Calculated properties

monoclinic CrTl2S3 (space group C2/c, No. 15) was studied in r²SCAN+rVV10, where its distance to the next valence band of its spin equals 0.17 eV. orthorhombic FeSrOSe (space group Cmc2_1, No. 36) was studied in r²SCAN, where its distance to the next valence band of its spin equals 0.81 eV. hexagonal NpFrS2 (space group P6_3/mmc, No. 194) was studied in r²SCAN+rVV10, where its distance to the next valence band of its spin equals 0.00 eV. Within r²SCAN+U, monoclinic TaCoCa2O6 (space group P2_1/m, No. 11) is found to have a distance to the next valence band of its spin of 0.00 eV. monoclinic ULi2GeTe4 (space group P2/m, No. 10) was studied in r²SCAN+rVV10, where its distance to the next valence band of its spin equals 0.25 eV. monoclinic BaWP2O8 (space group C2/m, No. 12) was studied in r²SCAN+U, where its distance to the next valence band of its spin equals 0.41 eV. LiNiPaO4 (space group Imma) was studied in r²SCAN+U, where its distance to the next valence band of its spin equals 0.00 eV. Within r²SCAN, cubic PuDyK2O6 (space group Fm-3m, No. 225) is found to have a distance to the next valence band of its spin of 0.00 eV. monoclinic MgCuF5 (space group C2/c, No. 15) was studied in r²SCAN, where its distance to the next valence band of its spin equals 0.00 eV. Within r²SCAN+U, triclinic Fe4Li2O3F8 (space group P-1, No. 2) is found to have a distance to the next valence band of its spin of 0.12 eV. Within r²SCAN+rVV10, monoclinic TcCsHCl6 (space group Cm, No. 8) is found to have a distance to the next valence band of its spin of 0.16 eV. Within r²SCAN, orthorhombic CuPr2O4 (space group Cmce, No. 64) is found to have a distance to the next valence band of its spin of 0.28 eV. Within r²SCAN, tetragonal Ga4MnZnS8 (space group P-4, No. 81) is found to have a distance to the next valence band of its spin of 0.04 eV. Within r²SCAN+rVV10, triclinic Ag2RbTeCl8 (space group P-1, No. 2) is found to have a distance to the next valence band of its spin of 0.02 eV. Within r²SCAN, tetragonal Cu2LaO4 (space group I4_1/a, No. 88) is found to have a distance to the next valence band of its spin of 0.07 eV. Within r²SCAN+rVV10, triclinic TiAg2CsCl8 (space group P-1, No. 2) is found to have a distance to the next valence band of its spin of 0.19 eV. Within r²SCAN, Ba2TbRuO6 (space group Fm-3m) is found to have a distance to the next valence band of its spin of 0.27 eV. Within r²SCAN, orthorhombic UON (space group Pnma, No. 62) is found to have a distance to the next valence band of its spin of 0.04 eV. monoclinic PuIn3Sc2Te6 (space group C2/m, No. 12) was studied in r²SCAN+rVV10, where its distance to the next valence band of its spin equals 0.48 eV. orthorhombic NiMgGeO4 (space group Imma, No. 74) was studied in r²SCAN+U, where its distance to the next valence band of its spin equals 0.14 eV. Within r²SCAN+U, orthorhombic VMg14CaO16 (space group Pmmm, No. 47) is found to have a distance to the next valence band of its spin of 0.00 eV. Within r²SCAN+rVV10, Cs4Ce3NdS8 (space group R-3m) is found to have a distance to the next valence band of its spin of 0.00 eV and a distance to the valence top of the other spin of 2.02 eV. Within r²SCAN, monoclinic NpAg2Sr2S5 (space group C2/m, No. 12) is found to have a distance to the next valence band of its spin of 0.10 eV. Within r²SCAN+rVV10, orthorhombic UCuRbTe3 (space group Cmcm, No. 63) is found to have a distance to the next valence band of its spin of 0.00 eV.